Calculated properties

crystal & space group & functional & E$_{form}$ [eV/atom] \\
\hline
Cd$_{3}$Li$_{2}$Cl$_{8}$ & R$\bar{3}$m & r²SCAN+rVV10 & -1.60 \\